Simulation summary

Calculations on the Li-Pt-In compound LiPtIn2 (Fm-3m) with PBE yield a density of electronic states g(E) within roughly 0.2 eV on either side of the Fermi level of 0.247 states/eV per atom and a mean magnitude of the group velocity on the Fermi surface of 10.95 10⁵ m/s.
With LDA, we obtain for Sc2InAl3Mg3O12 (Cm) (remark: doubtful: it includes the strain energy of another functional's geometry) a formation enthalpy of -3.12 eV per atom.
Calculations on InSbSe3 (R3m) (-1.5% biaxial strain in the (0001) plane) with rVV10 yield a lowest q = 0 optical phonon frequency ν_opt (minus sign if imaginary) of 42.51 1/cm.
Calculations on yttrium orthoaluminate (YAlO3) (R3m) with PBEsol yield a formation enthalpy of -3.32 eV per atom. In the lab, YAlO3 (perovskite, Pnma) shows a formation enthalpy of -1813.4 kJ/mol, or -3.7589 eV/atom (298 K).